Within r²SCAN-D4//ωB97X-D3(BJ), the gas-phase abstraction Pt(CH3)3Cp + O → Pt(CH2)(CH3)2Cp + OH (remark: the same calculation in ωB97M-V missed its lab check on transition metals' reaction enthalpies) is found to have a reaction enthalpy ΔHr (298 K) of -39.5 kJ mol⁻¹.
A Fe-on-Ti substitution (Fe_Ti) in anatase titanium dioxide (net spin 3 μB at charge +1 and 4 μB at charge 0) was studied in DD-r²SCAN (remark: the same atoms are lower as another defect; such values missed their lab check), where its full width at half maximum of the emission band at 0 K for electron capture at charge +1 equals 0.67 eV.
an MFM capacitor at V = 0 (film: Pca21 Hf0.5Zr0.5O2 (001), both electrodes: TiN (111) with N termination) (10 cation planes thick, ordered alloy, rock-salt TiN strained to fit the film, abrupt single-domain model, polarization counted from cubic fluorite, at the interface that the polarization points toward) was studied in r²SCAN+rVV10 (remark: not checked against measurements; an electrode reconstructed; the film reconstructed here), where its areal density of Zr(film)–N(electrode) contacts equals 7.6 per nm², its minimum d(Zr–N) across the interface (film Zr, electrode N) equals 2.30 Å, its ⟨d⟩ of Zr(film)–N(electrode) contacts equals 2.60 Å, its areal density of Zr(film)–Ti(electrode) contacts equals 11.4 per nm², its minimum d(Zr–Ti) across the interface (film Zr, electrode Ti) equals 3.13 Å and its ⟨d⟩ of Zr(film)–Ti(electrode) contacts equals 3.52 Å.
A Nb-on-Hf substitution complexed with a Si-on-Hf substitution (Nb_Hf–Si_Hf) in m-hafnium oxide (charge -1, spin 1, about C1 symmetry, nucleus: Si with 5 O at 1.69 to 1.86 Å, part of the defect, 3.26 Å from the atom with the most spin) was studied in DD-PBE0 on HSE06 geometries (remark: the isotropic part lacks core polarization), where its A_iso(²⁹Si) equals -46.1 MHz and its anisotropic HF interaction constant b for ²⁹Si (defined by A∥ = a + 2b) equals -1.13 MHz.
A Ru-on-Al substitution (Ru_Al) in alpha-alumina (R-3c, No. 167) (charge +1, spin 1, about C1 symmetry, nucleus: O with 3 Al at 1.89 to 2.06 Å and 1 Ru at 1.98 Å, 1.98 Å from the atom with the most spin) was studied in HSE06, where its Np↑ − Np↓ in the atom's PAW sphere equals 0.033 electrons.
An O vacancy holding one H (charge 0; as H on metal; the missing O was bonded to 1 In, 1 Ga and 2 Zn; nearest metals Ga at 2.0 Å, In at 2.1 Å, Zn at 2.1 Å, Ga at 2.9 Å and Zn at 3.3 Å) in amorphous InGaZnO4 (cooled at 3 K/ps) was studied in HSE06 (remark: not checked against measurements; a learned potential made the glass), where its energy with respect to the mean of the two adjacent charge states (positive means this state is never stable) equals 1.84 eV.
Within RPBE + harmonic transition-state theory on rescaled r²SCAN geometries and vibrations, an extra O atom in amorphous Ru70Ta30 (mean over cells, no tunneling) (remark: not checked against measurements; the glass itself settled at a site, which makes this unsure; a most stable site has a host atom moved to another place, and a lower one may have been missed; for H in metallic glasses such barriers are mostly above the measured ones; a learned potential made the glass; may be off by several orders of magnitude) is found to have a common logarithm of the diffusion coefficient D (m² s⁻¹) at 25 °C of -38.0, a common logarithm of the diffusion coefficient D (m² s⁻¹) at 100 °C of -31.8 and a common logarithm of the diffusion coefficient D (m² s⁻¹) at 400 °C of -20.6.
the tetragonal polymorph of HfO2 (P42/nmc) with 6.25% of its cation sites taken by Mg and 12.5% by Nb (stress-free, one quasi-random Hf26Nb4Mg2O64 cell) was studied in r²SCAN (remark: the same calculation in r2SCAN+rVV10 missed its lab check; the tetragonal cell is distorted, and is tetragonal only on average), where its E − E_Pca2_1 equals 51.6 meV per formula unit.
Within r²SCAN, an H atom (neighbours Zn at 1.68 Å (which has 3 O), In at 1.87 Å (4 O); nearest O at 2.56 and 2.61 Å) at an O vacancy holding one H (charge -1; as H on metal; the missing O was bonded to 2 In, 1 Ga and 1 Zn; nearest metals In at 1.7 Å, Ga at 1.8 Å, Zn at 2.3 Å, In at 2.5 Å and Zn at 3.8 Å) in non-crystalline In–Ga–Zn oxide with [In]:[Ga]:[Zn] = 4:1:1 (remark: such values missed their lab check, which had only other elements; a learned potential made the glass; metals trap two of the electrons, and in HSE06 such forms are almost never as stable as charge +1) is found to have a ²H NMR quadrupolar coupling parameter C_Q of 0.084 MHz and an asymmetry ηQ of the quadrupole coupling tensor of 0.05.
Within ωB97M-V/C-PCM//B3LYP-D4, Ta–O bond cleavage in TaO(OH)2-OTaO(OH)2 (a cluster model of Ta2O5) by F⁻ in aqueous solution (2 further explicit waters, etchant at 1 mol/L, a path on which the metal first binds the new group) (remark: this method missed its lab check; includes the metal's uptake of water; the metal may hold too few waters; forms with a further bridge, which can be much lower, were left out) is found to have a G(reactant complex) − G(separated reactants) at 25 °C of -88.6 kJ mol⁻¹, a first transition-state free energy referenced to the reactants at infinite separation (tantalum–fluorine bond formation, 25 °C) of -77.0 kJ mol⁻¹, a relative free energy of the pre-cleavage intermediate carrying a new non-aqua ligand on the metal (25 °C, sum of isolated reactants set to zero) of -136.6 kJ mol⁻¹ and a product-complex free energy at 25 °C, referenced to the free reactants of -80.4 kJ mol⁻¹.
Within r²SCAN, ZrO2 (zirconia) (Pca21, No. 29) (polar orthorhombic structure, axes b < c < a, in tension along [010], other stresses relaxed) is found to have a d_min(Zr–O) at peak stress (neighbor pairs of the unstrained lattice) of 2.12 Å, a largest separation of initially neighbouring zirconium and oxygen atoms at the highest stress reached of 2.37 Å, a shortest interatomic distance d(O–O) at the highest stress for pairs that were neighbours before straining of 2.47 Å and a length of the longest original O–O bond at the stress maximum of 2.47 Å.
A V atom (in ClHO2V; bonded to 2 O and Cl, and to O of the surface) of the adsorbed product of the step O-VOCl2* + H2O → O-VOCl(OH)* + HCl (earlier: VOCl3 binds at O-H and loses Cl as HCl) on silanol-terminated SiO2 (α-cristobalite, (101) face) with 4.9 single ≡Si–OH sites per nm² (coverage 0.61 per nm²) was studied in PBEsol ΔSCF on r²SCAN+rVV10 geometries (remark: not checked against measurements; the product may have lower forms; less sure, as electrons probably drifted into a level that the hole pulls down; less sure for a transition metal in a compound), where its EB(V 2p3/2) − EB(V 2p3/2 of gaseous VOCl3, site bonded to O and 3 Cl) equals -0.99 eV.
Within rev-vdW-DF2, cyclo[CCH(O)CH2CH2CHCHCH2CH2]* → cyclo[CCH(O)CH2CH2CCHCH2CH2]* + H* on Rh(100) is found to have a d(C–H) at the transition state for the bond being cleaved of 1.57 Å, an imaginary frequency of the transition state (magnitude, rigid slab) of 773 cm⁻¹, a q_Bader(ads) at the TS of -0.74 e and an E_ZPE(TS) − E_ZPE(IS) of -0.15 eV.
Within r²SCAN-D4/SMD//B3LYP-D4, the Si-Si bond rupture of Si(OH)F-Si under attack by HF (with H3O⁺) in aqueous solution, on an edge of a ten-atom cage of silicon with H caps, as on a (100) face (cluster model) (3 further explicit waters, etchant at 1 mol/L, its parts already together, associative path) (remark: this method missed its lab check; in ωB97M-V/SMD it lies below a neighboring minimum, so is no barrier from that side) is found to have a Gibbs free energy of TS3 (2 H transfers) relative to the separated reactants at 25 °C of 63.6 kJ mol⁻¹.
threefold-coordinated C with one dangling bond and three C neighbours, near the SiO2/diamond(111) interface (0.7 Å into the diamond from interface 2, total charge 0, reaction: C• + H2 → C-H + H) was studied in HISS + transition-state theory with a kT/h prefactor (remark: one path at one site in one model; not checked against measurements), where its log10(k_forward [s⁻¹]), ZPE included, at 125 °C equals 6.6, its log10(k_forward [s⁻¹]), ZPE included, at 400 °C equals 9.4, its base-10 logarithm of the reverse rate constant (s⁻¹) including zero-point energy at 125 °C equals 5.7 and its base-10 logarithm of the reverse rate constant (s⁻¹) including zero-point energy at 400 °C equals 8.9.
Within r²SCAN+rVV10, SiH3(NMe2) adsorbed on bare tetragonal SrTiO3(001), TiO2-ended (coverage 0.83 per nm², intact) (remark: the real surface's reconstruction is left out) is found to have a Bader charge on the adsorbate (net, positive for electron loss) of 0.29 e and a vacuum energy level shift on adsorption of -0.04 eV.